Computed values

Formula	Symmetry	Theory	Remark	Maximum zone-center phonon frequency (no LO-TO splitting) [cm^-1]
orthorhombic La-Mo-Al compound LaMoAl<sub>4</sub>	Pmma	PET-OMat-S (machine-learned potential)	without LO-TO splitting	398
cubic Cr-Mo compound Cr<sub>3</sub>Mo<sub>5</sub>	Im-3m	GGA-PBEsol	without LO-TO splitting	309
AuZnInSe3	Cm	GGA-PBEsol	without LO-TO splitting	226
hexagonal SrGa<sub>2</sub>P<sub>2</sub> (strontium gallium phosphide)	P6<sub>3</sub>/mmc	PET-OMAD-S+D3(BJ) (machine-learned potential)	without LO-TO splitting	326